PBEsol ΔSCF on r²SCAN+rVV10 geometries run on clean RuAl(110) slab, C atom (bonded to O and Ru, and to 2 Ru and Al of the surface; one of 3 alike) of intact adsorbed tricarbonyl(2,3-dimethylbutadiene)ruthenium, surface coverage 1.00 nm⁻² (remark: not checked against measurements; at best metastable, as a reacted form is lower) finished: C 1s XPS chemical shift vs. C bonded to O and Ru in the free Ru(dmbd)(CO)3 molecule, corrected by adding the bare surface's work function = -2.61 eV
PBEsol ΔSCF on r²SCAN+rVV10 geometries run on hydroxylated monoclinic HfO2(001), with 7.6 bridging OH per nm², C atom (in C9H24HfN3; bonded to 3 H and N; one of 3 alike) of the adsorbed product of the step O-H* + Hf(NEtMe)4 → O-Hf(NEtMe)3* + HNEtMe, coverage 0.95 per nm² (remark: not checked against measurements; the product may have lower forms) finished: binding-energy offset of the C 1s photoemission line from that of C bonded to one N and 3 H in Hf(NMeEt)4 gas = -0.68 eV
PBEsol ΔSCF on r²SCAN+rVV10 geometries run on amorphous SiO2 with 4.1 OH per nm², C atom (in C5H5Hf; bonded to H, 2 C and Hf; one of 5 alike) of the adsorbed product of the step O-H* + (O)2Hf(C5H5)(NMe2)* → (O)3Hf(C5H5)* + HNMe2 (earlier: HfCp(NMe2)3 binds at O-H and loses NMe2 as HNMe2, then the grafted group loses NMe2 as HNMe2 to another O-H), coverage 0.69 per nm² (remark: not checked against measurements; one small patch, and a learned potential made the glass; the surface is metastable, as it has a lower form; the product may have lower forms) finished: C 1s binding energy shift relative to C bonded to H, 2 C and Hf in gas-phase HfCp(NMe2)3 = 0.67 eV
PBEsol ΔSCF on r²SCAN+rVV10 geometries run on amorphous InGaZnO4 with 6.9 OH per nm², C atom (bonded to H and 2 C) of intact adsorbed hexafluoroacetylacetone (enol), coverage 0.86 per nm² (remark: not checked against measurements; one small patch, and a learned potential made the glass; the surface is metastable, as it has a lower form; at best metastable, as a reacted form is lower; a bond of the surface opens) finished: C 1s core-level shift (CLS) referenced to C bonded to H and 2 C atoms in gas-phase hexafluoroacetylacetone (Hhfac) = -2.29 eV
RPBE ΔSCF on r²SCAN+rVV10 geometries run on adsorbate-free Cu (100) facet, C atom (bonded to H, N and C, and to Cu of the surface; one of 2 alike) of intact adsorbed pyridine, surface coverage 0.99 nm⁻² (remark: not checked against measurements) finished: core-level C 1s binding-energy shift (relative to C bonded to H, N and C in gaseous pyridine, after adding the adsorbate-free surface's work function) = -1.98 eV
PBEsol ΔSCF on r²SCAN+rVV10 geometries run on 0.25 ML O(hcp)/Ru(0001)-(2×2), C atom (bonded to 3 H and Si; one of 3 alike) of intact adsorbed SiMe3F, surface coverage 0.99 nm⁻² (remark: not checked against measurements; the hole is probably overscreened in this small cell) finished: core-level C 1s binding-energy shift (relative to C bonded to 3 H and Si in gaseous SiMe3F, after adding the adsorbate-free surface's work function) = -0.58 eV
PBEsol ΔSCF on HSE06 geometries run on nitrided 4H-SiC/SiO2 stack with (0001) and (000-1) interfaces, C atom (bonded to 1 O at 1.43 Å and 3 Si at 1.88 to 1.95 Å; bonded to the added O; 0.7 Å into the 4H-SiC from the interface at the C face (000-1) of 4H-SiC) at interstitial O (charge -2; 0.6 Å into the amorphous SiO2 from the interface at the C face (000-1) of 4H-SiC) in a stack (remark: atoms' shifts narrowly missed their lab check; one small model of the interface; a lower structure may be missing) finished: C 1s core-level shift relative to the mean binding energy inside defect-free 4H-SiC = 0.59 eV, C 1s initial-state shift with respect to the average binding energy in the interior of the 4H-SiC without the defect = 0.35 eV, C 1s final-state shift with respect to the mean line in the interior of pristine 4H-SiC = 0.24 eV
HSE06 ΔSCF on r²SCAN+rVV10 geometries run on chlorine-passivated Si(100)-2×1 surface with a single Cl on every dimer atom, C atom (in C4H12HfO4; bonded to 3 H and O; one of 4 alike) of reacted Hf(OMe)4 (turned into C4H12Cl2HfO4 (with Cl2 from the slab, on Si)), surface coverage 0.85 nm⁻² (remark: not checked against measurements; other products may be lower) finished: Eb(C 1s) − Eb(1s of C bonded to 3 H and O in gaseous Hf(OMe)4) = -0.25 eV
RPBE ΔSCF on r²SCAN+rVV10 geometries run on (111) surface of iridium with 25% of its fcc hollows occupied by oxygen in a 2×2 superstructure, C atom (bonded to O and Co, and to Ir of the surface) of intact adsorbed CoCp(CO)2, surface coverage 0.98 nm⁻² (remark: not checked against measurements; partly dissociated, with a bond stretched by over 18%; at best metastable, as a reacted form is lower; a bond of the surface opens) finished: vacuum-referenced C 1s binding-energy shift ΔEb (adsorbate-free work function φ added) from C attached to O and Co in gaseous (η⁵-C₅H₅)Co(CO)₂ = -1.48 eV
r²SCAN ΔSCF on r²SCAN+rVV10 geometries run on bare, unpassivated NiSi(010) (space group No. 62, Pnma setting, b shortest), C atom (bonded to 3 H and In; one of 2 alike) of intact adsorbed InMe3, surface coverage 0.89 nm⁻² (remark: not checked against measurements; the thin slab distorts; the surface is metastable, as it has a lower form; partly dissociated, with a bond stretched by over 18%; at best metastable, as a reacted form is lower) finished: C 1s core-level shift (CLS) referenced to C with 3 H and one In as bonded neighbors in the free TMIn molecule, corrected by adding the work function of the adsorbate-free surface = -1.36 eV, initial-state part of the C 1s shift (relative to C bonded to 3 H and In in gaseous InMe3, after adding the adsorbate-free surface's work function) = 0.59 eV, final-state (screening) part of the C 1s shift (relative to C bonded to 3 H and In in gaseous InMe3, after adding the adsorbate-free surface's work function) = -1.95 eV
r²SCAN ΔSCF on r²SCAN+rVV10 geometries run on Mo(110), with half a layer of O in threefold hollows (2×1), C atom (in CO; bonded to O, and to 2 Mo of the surface) of reacted tricarbonyl(1,3-cyclohexadiene)ruthenium (split into C8H8O2Ru (on Mo and O) and CO (on Mo)), coverage 0.89 per nm² (remark: not checked against measurements; other products may be lower) finished: core-level C 1s binding-energy shift (relative to C bonded to O and Ru in gaseous Ru(chd)(CO)3, after adding the adsorbate-free surface's work function) = -2.67 eV, initial-state part of the C 1s shift (relative to C bonded to O and Ru in gaseous Ru(chd)(CO)3, after adding the adsorbate-free surface's work function) = 0.40 eV, final-state (screening) part of the C 1s shift (relative to C bonded to O and Ru in gaseous Ru(chd)(CO)3, after adding the adsorbate-free surface's work function) = -3.07 eV
PBEsol ΔSCF on r²SCAN geometries run on 4H-SiC (P63mc), interstitial O next to interstitial O, 4H polytype, charge 0, on the C site with 4 Si at 1.88 to 1.90 Å, atom: C with 2 O at 1.40 to 1.42 Å and 2 Si at 1.85 Å, 1.4 Å from the defect (remark: such values missed their lab check) finished: C 1s XPS chemical shift vs. the equivalent site in the defect-free crystal = 3.09 eV, C 1s core-level binding energy shift relative to the average over C sites in the perfect crystal = 3.06 eV
r²SCAN ΔSCF on r²SCAN+rVV10 geometries run on clean NiAl(110) slab, C atom (bonded to 3 H and C; one of 2 alike) of intact adsorbed AlMe2(OiPr), surface coverage 1.08 nm⁻² (remark: not checked against measurements) finished: core-level C 1s binding-energy shift (relative to C bonded to 3 H and C in gaseous AlMe2(OiPr), after adding the adsorbate-free surface's work function) = -0.92 eV, initial-state part of the C 1s shift (relative to C bonded to 3 H and C in gaseous AlMe2(OiPr), after adding the adsorbate-free surface's work function) = 0.76 eV, final-state (screening) part of the C 1s shift (relative to C bonded to 3 H and C in gaseous AlMe2(OiPr), after adding the adsorbate-free surface's work function) = -1.68 eV
HSE06 ΔSCF on r²SCAN+rVV10 geometries run on Al2O3(0001) (α phase, clean surface), C atom (in C4H10AlO; bonded to H, O and 2 C) of reacted AlMe2(OiPr) (split into C4H10AlO (on Al and O) and CH3 (on Al)), surface coverage 0.73 nm⁻² (remark: not checked against measurements; other products may be lower) finished: C 1s binding energy shift relative to C bonded to H, O and 2 C in gas-phase AlMe2(OiPr) = 0.20 eV
RPBE ΔSCF on r²SCAN+rVV10 geometries run on adsorbate-free Al (111) facet, C atom (in C2H5; bonded to 2 H and C, and to Al of the surface) of reacted ZnEt2 (split into C2H5Zn (on Al) and C2H5 (on Al)), surface coverage 0.91 nm⁻² (remark: not checked against measurements; other products may be lower) finished: core-level C 1s binding-energy shift (relative to C bonded to 2 H, C and Zn in gaseous ZnEt2, after adding the adsorbate-free surface's work function) = -2.28 eV
RPBE ΔSCF on r²SCAN+rVV10 geometries run on bare W(110), C atom (in C8H23HfN4; bonded to 3 H and N; one of 7 alike) of reacted Hf(NMe2)4 (split into C8H23HfN4 (on W) and H (on W)), coverage 0.88 per nm² (remark: not checked against measurements; other products may be lower) finished: BE(C 1s) + Φ(adsorbate-free surface) − BE(C 1s, C bonded to 3 H and N in Hf(NMe2)4 gas) = -0.56 eV
r²SCAN ΔSCF run on carbon (Fd-3m, no. 227), O interstitial (O_i), charge 0, atom: C with 4 C at 1.46 to 1.55 Å, 3.2 Å from the defect (remark: such values missed their lab check) finished: change in carbon 1s binding energy from its perfect-crystal value = -0.25 eV, initial-state C 1s binding-energy shift with respect to the pristine crystal = -0.34 eV, final-state contribution to the C 1s core-level shift relative to the perfect crystal = 0.09 eV
r²SCAN ΔSCF on r²SCAN+rVV10 geometries run on clean TiN(100) slab, C atom (bonded to 3 H and N; one of 8 alike) of intact adsorbed Zr(NMe2)4, surface coverage 0.86 nm⁻² (remark: not checked against measurements; the hole is probably overscreened in this small cell) finished: C 1s XPS chemical shift vs. C bonded to 3 H and N in gas-phase Zr[N(CH3)2]4 (adsorbate-free surface work function added) = -1.59 eV, final-state (screening) part of the C 1s shift (relative to C bonded to 3 H and N in gaseous Zr(NMe2)4, after adding the adsorbate-free surface's work function) = -1.93 eV
HSE06 ΔSCF on r²SCAN+rVV10 geometries run on hydroxylated MgO(111) surface with 13.1 bridging OH groups per nm², C atom (bonded to 3 H and Al; one of 2 alike) of intact adsorbed AlMe2Cl, surface coverage 1.09 nm⁻² (remark: not checked against measurements) finished: C 1s core-level shift with respect to C bound to 3 H and Al in gaseous dimethylaluminum chloride = -3.41 eV
PBEsol ΔSCF on r²SCAN+rVV10 geometries run on Si0.5Ge0.5(100)-(2×1), with one H on each dimer atom, C atom (in C5H9O2; bonded to H, O and 2 C) of reacted acetylacetone (enol) (turned into C5H9O2 (with H from the slab, on Si)), coverage 0.82 per nm² (remark: not checked against measurements; one random arrangement of the alloy; other products may be lower) finished: C 1s BE relative to C coordinated to O and 2 C in acetylacetone vapor (1.31, 1.38 and 1.49 Å from the adjacent heavy atoms) = -1.94 eV